DFT results

Within HSE06 hybrid DFT, MgZnCd2Te4 (Pm) is found to have a calculated electronic band gap of 1.94 eV.
AgBaF3 (Pm-3m) was studied in HSE06 hybrid DFT, where its calculated electronic band gap equals 1.86 eV.
Within r2SCAN meta-GGA, Mn2CoSn (F-43m) (+2.4% uniaxial strain along [111]) is found to have a calculated electronic band gap of 0.00 eV.
Within HSE06 hybrid DFT, Sr2CuIn3 (Cm) is found to have a calculated electronic band gap of 0.00 eV.
Pb2HgZn3Te6 (P3m1) was studied in PBEsol0, where its calculated electronic band gap equals 1.41 eV.
Within r2SCAN meta-GGA, CaZn2PCl3 (Pm) (lattice parameters set to CaZn2PBr3 values) is found to have a calculated electronic band gap of 2.48 eV.
Within HSE06 hybrid DFT, Ca2PtGaO6 (R-3) (at 8 GPa) is found to have a calculated electronic band gap of 0.00 eV.
Within HSE06 hybrid DFT, CsYHgBr6 (P312) (2 GPa) is found to have a calculated electronic band gap of 3.07 eV.
Within DFT (PBEsol), BaAgP (P-6m2) (-3% uniaxial strain along [0001]) (remark: doubtful: the gap is so narrow that the bands may be crossed or inverted) is found to have a calculated electronic band gap of 0.05 eV.
Within HSE06 hybrid DFT, AlB2N3 (I-4m2) (4.5 GPa) is found to have a calculated electronic band gap of 4.58 eV.
YCu3Al2 (P6/mmm) was studied in HSE06 hybrid DFT, where its calculated electronic band gap equals 0.00 eV.
Within HSE06 hybrid DFT, Zn7S2Se2Te3 (R3m) is found to have a calculated electronic band gap of 1.35 eV.
Pb3Se4 (C2/m) (lattice parameters set to Sn3Se4 values) was studied in HSE12s+SOC, where its calculated electronic band gap equals 0.00 eV.
Within RS-DDH, Hf2TiGeO8 (C222) is found to have a calculated electronic band gap of 5.08 eV.
Within HSE06 hybrid DFT, InB4NAs4 (R3m) ((10-10) biaxial strain, ε = -2.4%) is found to have a calculated electronic band gap of 0.98 eV.
TaMoSi (P-62m) was studied in HSE06 hybrid DFT, where its calculated electronic band gap equals 0.00 eV.